Simulation summary

At the DLPNO-CCSD(T)/CBS//B3LYP-D4 plus ωB97M-V/SMD solvation level, the aqueous oxidation of the Si-Si bond of SiH(SiH3)2-SiH3 (a cluster model of silicon) by H2O2 (2 further explicit waters, etchant at 1 mol/L, multistep oxidation) (remark: this method missed its lab check; the change with temperature is unreliable) shows a log₁₀(k_TST/s⁻¹) per bond (80 °C, [etchant] = 1 M) of -8.6.

According to r2SCAN+rVV10, MoO2Cl2 on amorphous Ta2O5 with 4.7 OH/nm² (non-dissociative adsorption, θ = 0.79 nm⁻²) (remark: distant slab atoms move, so it may depend on the cell's size; one small patch, and a learned potential made the glass; the surface is metastable, as it has a lower form) has a Bader charge on the adsorbate (net, positive for electron loss) of -0.17 e and a ΔE_vac on adsorption of 1.17 eV.

According to HSE, the (Zn_Ga + Li_i) complex in β-gallium(III) oxide (No. 12) (charge +1, spin 1/2, on the Ga site with 4 O at a mean 1.84 Å, about C1 symmetry, nucleus: O with 3 Ga at 1.88 to 2.03 Å, 2.31 Å from the atom with the most spin) has a ¹⁷O principal hyperfine coupling constant (smallest in magnitude) of -13.0 MHz, a principal component of A(¹⁷O) with the second-largest magnitude of -13.2 MHz, an oxygen-17 hyperfine interaction tensor eigenvalue farthest from zero of -176 MHz and a core-polarization contribution to the ¹⁷O isotropic hyperfine coupling constant of 46.7 MHz.

According to r2SCAN+rVV10, SiO2(101)-supported In_5 (α-cristobalite phase, 2.4 –OSiMe3 and 2.4 –OH per nm² of surface) (lowest-energy structure lying parallel to the surface) (remark: the flat form may be barely stable, or a saddle) has a shortest In-In bond length in the cluster of 2.80 Å, a minimum distance to surface H atoms of 2.98 Å, a cluster net charge from Bader analysis of 0.12 e, a net Hirshfeld spin moment of the cluster of 1.0 Bohr magnetons and a cluster adhesion energy referenced to the unrelaxed gas-phase cluster in its supported shape (positive means bound) of 0.46 eV.